Simulation summary

HfZr2SiO8 (Pmmn, #59) was studied in HSE06, where its calculated direct band gap equals 4.192 eV and its median optical transition energy E_med equals 10.73 eV.

Within MACE-MPA-0 (machine-learned potential), Pt2Co3Rh (Pmm2) is found to have a minimum optical phonon frequency ω_min at the Γ point (imaginary modes negative) of 77.97 cm-1.

MnFe3Ni12 (P4/mmm, #123) was studied in r2SCAN+rVV10, where its average volume per atom equals 10.8 Å³ per atom.

AgNbS3 (P21/m, #11) was studied in r2SCAN+rVV10 (remark: doubtful: it includes the strain energy of another functional's geometry), where its ΔEf equals -0.79 eV/atom.